Calculated properties

tetragonal ordered CdSn0.5Si0.5As2 (space group I-4) by HSE06 => calculated bandgap 0.9 eV
orthorhombic Sm3Rh3Al (space group Cmcm) by r2SCAN (remark: 4f levels left out) => calculated bandgap 0.0 eV
triclinic AuIn3O6 (space group P-1) by HSE06 => calculated bandgap 2.6 eV
Pb2EuI6 (space group P-31m) by r²SCAN+rVV10 => calculated bandgap 0.9 eV